{"formula": "amorphous SiO2 surface bearing 4.1 OH groups per nm²", "case": "reaction O-[C5H13O2Si]* + Ru(EtCp)(dmpd) → O-Ru(EtCp)* + [C5H13O2Si]dmpd (Ru(EtCp)(dmpd) = (2,4-dimethylpentadienyl)(ethylcyclopentadienyl)ruthenium) at a full inhibitor layer of trimethoxy(propyl)silane (bound by Si(nPr)(OMe)3 + H* → SiC5H13O2* + CH4O; 2.8 per nm²), 1.45 nm² surface unit cell, gas-phase pressure of 10 Pa", "xc": "transition-state theory on ωB97M-V//r2SCAN+rVV10", "remark": "not checked against measurements; a structure isn't fully relaxed; from a constrained structure, not a true saddle; one patch of a glass that a learned potential made; the final products' energy is unknown; the slab has a lower form; with estimated vibrations", "log10(net TOF / s⁻¹) at 150 °C, without competing reactions": -59.4, "log10(net TOF / s⁻¹) at 250 °C, without competing reactions": -48.3, "log10(net TOF / s⁻¹) at 350 °C, without competing reactions": -40.8}